Calculated properties

formula	case	functional	remark	log10(r$_{net}$ / s⁻¹) per site at 150 °C, competing reactions neglected	log10(r$_{net}$ / s⁻¹) per site at 250 °C, competing reactions neglected	log10(r$_{net}$ / s⁻¹) per site at 350 °C, competing reactions neglected	log10(r$_{net}$ / s⁻¹) per site at 450 °C, competing reactions neglected
amorphous SiO$_{2}$ surface bearing 4.1 OH groups per nm²	reaction O-H* + BuCCH → O-(BuCCH·H)* (BuCCH = 1-hexyne), surface cell area 1.45 nm², p = 10 Pa	transition-state theory on rev-vdW-DF2//r2SCAN+rVV10	this method missed its lab check on sticking probabilities; one patch of a glass that a learned potential made; the slab has a lower form	-6.9	-5.8	-5.1	-4.7